When trigonal W3NbS4Se4 (space group P3m1) is calculated with GFN1-xTB (tight binding), the electronic density of states near the Fermi level (within about 0.4 eV) is 0.292 states/eV per atom.

When the point defect C_N (next to 4 In and 2 Y) in cubic In3YN4 (space group Pm-3m) (1 out of 16) is calculated with PBEsol, the electronic density of states near the Fermi level (within about 0.4 eV) is 0.269 states/eV per atom.

When the point defect Nb_Ta[0] (3-fold site) in hexagonal NbTa2N3 (space group P-6) (36 atoms/cell) is calculated with PBE, the electronic density of states near the Fermi level (within about 0.4 eV) is 0.124 states/eV per atom.

We ran LDA on In substituting for Ga (next to 4 Ga and 8 Ta) in Ta2Ga3 (space group P4/m) (1 in 18) and found that its electronic density of states near the Fermi level (within about 0.4 eV) is 0.468 states/eV per atom.